First-principles data

[DFT (PBEsol)] Mn3N2 (trimanganese dinitride) (No. 139) (remark: not the ground state): net spin moment = 1.30 μ_B/atom
[r2SCAN+rVV10] B2 cobalt monosilicide, -3% biaxial strain in the (001) plane: net spin moment = 0.34 μ_B/atom
[DFT (PBEsol)] Co3AuSn2 (No. 164), spins ferromagnetic: net spin moment = 0.29 μ_B/atom
[DFT (PBEsol)] CdCoF5 (No. 71), +3.6% shear strain between [010] and [001] (remark: doubtful: two programs disagree under PBEsol): net spin moment = 0.57 μ_B/atom